1. pristine molybdenum (110) substrate, surface Mo atom (bonded to H and 10 Mo; level with the adsorbate-free surface's top heavy atom; one of 2 alike) beside reacted SiH3Cl (split into SiH2 (on Mo), H (on Mo) and Cl (on Mo)), θ = 0.89 nm⁻²: r2SCAN on r2SCAN+rVV10 geometries (remark: other products may be lower) ground-state Bader charge of Mo 0.13 e, Bader charge on core-ionised Mo, counting the hole's positive charge -0.32 e, range (max − min) of Mo 3d5/2 shifts over like atoms in the initial-state approximation 0.06 eV